First-principles data

[r2SCAN+U] Na7Ca3Mo6O25 in P-6: formation energy from the elements = -2.3 eV atom⁻¹
[r2SCAN+rVV10] tetragonal K₂P₂Ru₄Si₂Th in I4/mmm, #139: formation energy from the elements = -0.8 eV atom⁻¹
[r²SCAN] MgAl2Si10O24 in P1: formation energy from the elements = -3.0 eV atom⁻¹
[r2SCAN+rVV10] orthorhombic Mg₅N₃ in Cmcm, #63: formation energy from the elements = -0.8 eV atom⁻¹
[r2SCAN+rVV10] CdCO2I2 in P-1: formation energy from the elements = -1.0 eV atom⁻¹
[r²SCAN] hexagonal HoIrPb in P6̄2m, #189: formation energy from the elements = -0.7 eV atom⁻¹
[r²SCAN] tetragonal DySe₂ in P4/nmm, #129: formation energy from the elements = -1.8 eV atom⁻¹
[r²SCAN] cubic AlCo₃Si₃ in Ia3̄d, #230: formation energy from the elements = -0.4 eV atom⁻¹
[HSE06+D3] monoclinic Ag₂HgI₄ in P2/m, #10: formation energy from the elements = -0.3 eV atom⁻¹
[r²SCAN] rhombohedral B₁₈Ti₈V in R3̄m, #166: formation energy from the elements = -1.1 eV atom⁻¹
[r²SCAN] tetragonal Au₂Hf₅Zn in P4/nmm, #129: formation energy from the elements = -0.4 eV atom⁻¹
[r²SCAN] Y5Ni9Ga3 in P3m1: formation energy from the elements = -0.4 eV atom⁻¹
[r²SCAN] tetragonal AlIrMg₂Ni in I4mm, #107: formation energy from the elements = -0.5 eV atom⁻¹
[r2SCAN+U] cubic CuF₆Rb₂Sc in Fm3̄m, #225, NSP calculation: formation energy from the elements = -3.2 eV atom⁻¹
[r2SCAN+rVV10] Bi4Mg3Te9 in C2/m: formation energy from the elements = -0.5 eV atom⁻¹
[r²SCAN] triclinic Mn₁₂NP₂₃ in P1, #1: formation energy from the elements = -0.4 eV atom⁻¹
[r²SCAN] SrAu2O4 in I41/a: formation energy from the elements = -1.2 eV atom⁻¹
[r2SCAN+rVV10] Sn3GeSe4 in Pmc21, no spin: formation energy from the elements = -0.4 eV atom⁻¹
[r²SCAN] tetragonal C₄Ge₅Mn₁₅ in P4/m, #83: formation energy from the elements = -0.1 eV atom⁻¹
[r²SCAN] rhombohedral Al₄Co₃Ru in R3̄m, #166: formation energy from the elements = -0.6 eV atom⁻¹
[r2SCAN+rVV10] trigonal O₆PbTi₂ in P3̄1m, #162: formation energy from the elements = -2.6 eV atom⁻¹
[r2SCAN+rVV10] rhombohedral Te₂TlY in R3̄m, #166: formation energy from the elements = -1.2 eV atom⁻¹
[r2SCAN+U+rVV10] monoclinic Co₇Na₃O₁₄ in Cm, #8: formation energy from the elements = -1.3 eV atom⁻¹
[r2SCAN+rVV10] tetragonal CdGeLi₂Se₄ in I4̄2m, #121: formation energy from the elements = -0.9 eV atom⁻¹
[HSE06+D3] Ag2ZnSnTe4 in I-4: formation energy from the elements = -0.2 eV atom⁻¹
[HSE06+D3] Al2S3 in R3m: formation energy from the elements = -1.2 eV atom⁻¹ [experiment: Al2S3 (P61): formation enthalpy -172.9 kcal/mol (298 K, combustion microbomb calorimetry)]
[r²SCAN] triclinic Ni₂O₇Y₂ in P1̄, #2: formation energy from the elements = -2.0 eV atom⁻¹
[r²SCAN] NaCu3Pt4O12 in Im-3: formation energy from the elements = -0.7 eV atom⁻¹
[r²SCAN] rhombohedral Hf₈In₂N₉ in R3̄m, #166: formation energy from the elements = -1.6 eV atom⁻¹
[r2SCAN+rVV10] Ni12Ge3Te2 in I4mm: formation energy from the elements = -0.2 eV atom⁻¹
[r²SCAN] tetragonal MgO₄S in I4₁/a, #88: formation energy from the elements = -2.0 eV atom⁻¹ [experiment: MgO4S (orthorhombic): formation enthalpy -1278.2 kJ/mol (298 K)]
[r²SCAN] orthorhombic BaLu₂S₄ in Pnma, #62: formation energy from the elements = -2.4 eV atom⁻¹